Simulation summary

crystal; space group; functional; remark; formation energy [eV per atom]
TaMoB; Cmcm; BEEF-vdW; doubtful: it includes the strain energy of another functional's geometry; -0.55
ordered MoP₁.₅As₀.₅; Cm; HSE06; doubtful: it includes the strain energy of another functional's geometry; -0.54